First-principles data

| formula | symmetry | theory | result |
|---|---|---|---|
| orthorhombic MnCeNaS3 | Pnma | DFT-r2SCAN | atomic volume 22.9 Å3/atom |
| cubic PtCoTiMg | F-43m | DFT-r2SCAN | average atomic basin volume of magnesium from Bader analysis 5.0 Å3; average atomic basin volume of titanium from Bader analysis 9.8 Å3; average atomic basin volume of cobalt from Bader analysis 16.6 Å3; average atomic basin volume of platinum from Bader analysis 26.9 Å3 |